Simulation summary

crystal & symmetry & functional & result \\
\hline
Cu3Ni4ZrO12 & Im-3 & r2SCAN+U & Cu–O nearest-neighbor distance 1.86 Å; Ni–O nearest-neighbor distance 1.92 Å; Zr–O nearest-neighbor distance 2.45 Å \\
Y2Rh & Pnma & DFT (r2SCAN) & Y–Rh nearest-neighbor distance 2.73 Å \\
RbKTl2O2 & Cm & DFT (r2SCAN) & Tl–O nearest-neighbor distance 2.33 Å; K–O nearest-neighbor distance 2.68 Å; Rb–O nearest-neighbor distance 2.79 Å \\
Ca₈P₅ & Amm2 & r2SCAN+rVV10 & Ca–P nearest-neighbor distance 2.80 Å \\
La₄Pd₁₂Ag & Im3̄m & DFT (r2SCAN) & Pd–Ag nearest-neighbor distance 2.63 Å; d_NN(Pd–Pd) 2.75 Å; La–Pd nearest-neighbor distance 3.06 Å \\
Ca₂Zn₄AlGe₃ & P4̄m2 & DFT (r2SCAN) & Zn–Ge nearest-neighbor distance 2.42 Å; Zn–Al nearest-neighbor distance 2.58 Å; Ca–Ge nearest-neighbor distance 3.17 Å \\
SrCr2F6 & C2/m & r2SCAN+U & Cr–F nearest-neighbor distance 1.96 Å; Sr–F nearest-neighbor distance 2.42 Å \\
SrCe2N3 & P63/mmc & DFT (r2SCAN) & Ce–N nearest-neighbor distance 2.42 Å; Sr–N nearest-neighbor distance 2.74 Å \\
TiAl3-type Pd₃In & - & DFT (r2SCAN) & Pd–In nearest-neighbor distance 2.79 Å; d_NN(Pd–Pd) 2.79 Å \\
Hf₂GaC & R3m & DFT (r2SCAN) & Hf–C nearest-neighbor distance 2.24 Å; Hf–Ga nearest-neighbor distance 2.95 Å \\
Zn₃GaAlSe₆ & R3 & DFT (r2SCAN) & Zn–Se nearest-neighbor distance 2.37 Å; Al–Se nearest-neighbor distance 2.41 Å; Ga–Se nearest-neighbor distance 2.42 Å \\
SrThI₆ & C2/c & r2SCAN+rVV10 & Th–I nearest-neighbor distance 3.07 Å; Sr–I nearest-neighbor distance 3.25 Å \\
EuNi₉Si₂ & I4₁/amd & DFT (r2SCAN) & Ni–Si nearest-neighbor distance 2.31 Å; Eu–Ni nearest-neighbor distance 3.02 Å \\
AgPd₃Se₆ & R3 & DFT (r2SCAN) & Pd–Se nearest-neighbor distance 2.51 Å; Ag–Se nearest-neighbor distance 2.63 Å \\
LaNiCu₂Al₄ & R3̄m & DFT (r2SCAN) & Ni–Al nearest-neighbor distance 2.42 Å; Cu–Al nearest-neighbor distance 2.47 Å; La–Al nearest-neighbor distance 3.19 Å \\
WMoSe2S2 & P-6m2 & r2SCAN+rVV10 & W–S nearest-neighbor distance 2.42 Å; Mo–Se nearest-neighbor distance 2.51 Å \\
Na₂Mg₅(PO₄)₄ & P1̄ & DFT (r2SCAN) & P–O nearest-neighbor distance 1.50 Å; Mg–O nearest-neighbor distance 1.91 Å; Na–O nearest-neighbor distance 2.40 Å \\
Ba₃Mg₂Au₄ & C2/m & DFT (r2SCAN) & Mg–Au nearest-neighbor distance 2.74 Å; Ba–Au nearest-neighbor distance 3.29 Å \\
ZrSe₂IBr & P1̄ & r2SCAN+rVV10 & d_NN(Se–Se) 2.33 Å; Zr–Br nearest-neighbor distance 2.72 Å; Zr–I nearest-neighbor distance 2.97 Å \\
Sc₃Ru₄In & R3̄m & DFT (r2SCAN) & Sc–Ru nearest-neighbor distance 2.74 Å; Ru–In nearest-neighbor distance 2.76 Å \\
La2Rh4ZnSn3 & P-4m2 & DFT (r2SCAN) & Rh–Sn nearest-neighbor distance 2.60 Å; Rh–Zn nearest-neighbor distance 2.61 Å; La–Rh nearest-neighbor distance 3.39 Å \\
YCuGa₂ & Cmcm & DFT (r2SCAN) & Cu–Ga nearest-neighbor distance 2.36 Å; Y–Cu nearest-neighbor distance 3.09 Å \\
ScMg₃Pd₃ & R3m & DFT (r2SCAN) & Sc–Pd nearest-neighbor distance 2.62 Å; Mg–Pd nearest-neighbor distance 2.63 Å \\
ordered inverse spinel Mg₂MnO₄ & - & r2SCAN+U & Mn–O nearest-neighbor distance 1.87 Å; Mg–O nearest-neighbor distance 1.96 Å \\
Na₂Co₃Cl₈ & R3̄m & r2SCAN+U & Co–Cl nearest-neighbor distance 2.46 Å; Na–Cl nearest-neighbor distance 2.78 Å \\
C15H16N4O & P-1 & r2SCAN+rVV10 & H–N nearest-neighbor distance 1.03 Å; C–H nearest-neighbor distance 1.08 Å; C–O nearest-neighbor distance 1.24 Å; C–N nearest-neighbor distance 1.31 Å; d_NN(N–N) 1.34 Å; d_NN(C–C) 1.39 Å \\
Cu₂Sn₃ & R3̄c & DFT (r2SCAN) & d_NN(Cu–Cu) 2.50 Å; Cu–Sn nearest-neighbor distance 2.60 Å \\
Sr₂RhPdAl₄ & Amm2 & DFT (r2SCAN) & Rh–Al nearest-neighbor distance 2.53 Å; Pd–Al nearest-neighbor distance 2.57 Å; Sr–Rh nearest-neighbor distance 3.02 Å; Sr–Pd nearest-neighbor distance 3.05 Å \\
Ta₂CrFe & Cmcm & DFT (r2SCAN) & d_NN(Cr–Cr) 2.40 Å; Cr–Fe nearest-neighbor distance 2.43 Å; Ta–Fe nearest-neighbor distance 2.46 Å \\
Cr₆US₈ & R3̄ & DFT (r2SCAN) & Cr–S nearest-neighbor distance 2.34 Å; U–S nearest-neighbor distance 2.82 Å \\
ScTaFe₂ & Fm3̄m & DFT (r2SCAN) & Sc–Fe nearest-neighbor distance 2.66 Å; Ta–Fe nearest-neighbor distance 2.66 Å \\
Ca₂Cu₃In₅ & Cmc2₁ & DFT (r2SCAN) & Cu–In nearest-neighbor distance 2.66 Å; Ca–Cu nearest-neighbor distance 2.97 Å \\